DFT results

- Sc4SbS2 (P21/m), neutral Sc vacancy (4-fold site), 28-atom cell: HSE12s density of states within about 0.4 eV of the Fermi level 0.428 states/eV per atom
- W₂NbTiN₄ (#38), neutral native nitrogen interstitial, 24-atom host supercell: DFT (PBEsol) density of states within about 0.4 eV of the Fermi level 0.236 states/eV per atom
- Pd₂CaSb (#62): DFT-LDA density of states within about 0.4 eV of the Fermi level 0.336 states/eV per atom
- HfTi₆CN₆ (#160), oxygen substitutional on nitrogen (site 6 of 6), 16.7% O substitution: MS1 density of states within about 0.4 eV of the Fermi level 0.409 states/eV per atom
- In₅N₃P₂ (#8), tin substitutional on indium (site 3 of 5), site fraction 1/15: AM05 density of states within about 0.4 eV of the Fermi level 0.085 states/eV per atom
- Nb₂HfTi₂C₅ (#160), neutral hafnium vacancy, 40-atom host supercell: HSE06 hybrid DFT density of states within about 0.4 eV of the Fermi level 0.211 states/eV per atom
- In₅Pt₁₁ (#10), neutral platinum vacancy (site 3 of 7), 32-atom host supercell: SOGGA11 density of states within about 0.4 eV of the Fermi level 0.418 states/eV per atom
- Ag₂PdMg₄ (#166), cadmium substitutional on silver, site fraction 1/8: HSEsol density of states within about 0.4 eV of the Fermi level 0.275 states/eV per atom
- Ca₈Sr₃Ba₃ (#2): DFT (PBEsol) density of states within about 0.4 eV of the Fermi level 1.419 states/eV per atom
- Pt₂Se₃Te (#1), neutral platinum vacancy (next to 4 Se and 2 Te), 36-atom host supercell: rev-vdW-DF2 density of states within about 0.4 eV of the Fermi level 0.291 states/eV per atom
- CoFeCuGe₂ (#13): GAM density of states within about 0.4 eV of the Fermi level 0.694 states/eV per atom
- Ti₂HfC₂N (#107), neutral carbon vacancy (next to 4 Hf and 2 Ti), 30-atom host supercell: DFT (PBEsol) density of states within about 0.4 eV of the Fermi level 0.265 states/eV per atom
- titanium monosulfide (#194), silver substitutional on titanium, site fraction 1/18: DFT-LDA density of states within about 0.4 eV of the Fermi level 0.686 states/eV per atom
- Cu₅Ag₄ (#156), gold substitutional on silver (site 3 of 4), 25% Au substitution: HSE06 hybrid DFT density of states within about 0.4 eV of the Fermi level 0.236 states/eV per atom
- V₂CS (#166), phosphorus substitutional on sulfur, site fraction 1/7: TM density of states within about 0.4 eV of the Fermi level 0.655 states/eV per atom
- MoY₃C₃ (#63): DFT (PBEsol) density of states within about 0.4 eV of the Fermi level 0.428 states/eV per atom, shear modulus (Hill average) 65.90 GPa, Young's modulus (Hill average) 167.2 GPa, Poisson's ratio (Hill average) 0.269
- AlW₄Nb₅ (#123), neutral niobium vacancy (next to 4 Al, 6 Nb and 4 W), 40-atom host supercell: HSE06 hybrid DFT density of states within about 0.4 eV of the Fermi level 0.565 states/eV per atom
- AlGa₂Ni₃ (#164), silicon substitutional on gallium, site fraction 1/12: r²SCAN+SOC density of states within about 0.4 eV of the Fermi level 0.404 states/eV per atom
- anti-ReO3-type sodium nitride, neutral nitrogen vacancy, 32-atom host supercell: MS0 density of states within about 0.4 eV of the Fermi level 0.217 states/eV per atom
- Cr4GeSe8 (F-43m), neutral Cr vacancy, 26-atom cell: r2SCAN meta-GGA density of states within about 0.4 eV of the Fermi level 0.246 states/eV per atom, spin polarisation near the Fermi level 66.07 %, net spin moment of the cell 17.79 μB, largest spin moment on one atom 3.012 μB
- TaNb2Si6 (C222), In substituting for Si (next to 2 Nb, 9 Si and 3 Ta), 1 in 24: MS1 density of states within about 0.4 eV of the Fermi level 0.306 states/eV per atom
- A15 Mo3Pt (Pm-3n), W substituting for Mo, 1 in 24: r²SCAN+SOC density of states within about 0.4 eV of the Fermi level 0.966 states/eV per atom
- pyrite-type palladium diselenide, magnesium substitutional on palladium, site fraction 1/8: rev-vdW-DF2 density of states within about 0.4 eV of the Fermi level 0.549 states/eV per atom
- InBP₂ (#160), sulfur substitutional on phosphorus (next to 3 B), 6.25% S substitution: rev-vdW-DF2 (remark: doubtful: the cells may differ in a second way, such as a distortion that only some of them made, so their differences needn't come from the stated change) density of states within about 0.4 eV of the Fermi level 0.164 states/eV per atom
- VTiTa₃C₅ (#160): r2SCAN meta-GGA density of states within about 0.4 eV of the Fermi level 0.343 states/eV per atom
- In₃Pd₄MgBa₂ (#115): BEEF-vdW density of states within about 0.4 eV of the Fermi level 0.533 states/eV per atom
- Sc3ZrO (Pm-3m), neutral Sc vacancy, 40-atom cell: HSE06 hybrid DFT density of states within about 0.4 eV of the Fermi level 1.081 states/eV per atom
- W₄CrSc (#8): DFT (PBEsol) density of states within about 0.4 eV of the Fermi level 0.747 states/eV per atom, energy of mixing from ScCr5 and ScW5 in the C2/m structure 8.521 meV/atom
- Cu₈PdSc₃ (#156), neutral palladium-on-copper antisite defect (site 3 of 4), 36-atom host supercell: r²SCAN+SOC density of states within about 0.4 eV of the Fermi level 0.567 states/eV per atom
- fluorite-type In₂Pt, palladium substitutional on indium, site fraction 1/16: TPSS (remark: doubtful) density of states within about 0.4 eV of the Fermi level 0.373 states/eV per atom
- PdY₂Se (#166), tellurium substitutional on selenium, site fraction 1/7: r2SCAN meta-GGA density of states within about 0.4 eV of the Fermi level 0.601 states/eV per atom
- Hf3InN2 (P63/mmc), Ga substituting for In, 1 in 6: MS-PBEl density of states within about 0.4 eV of the Fermi level 0.421 states/eV per atom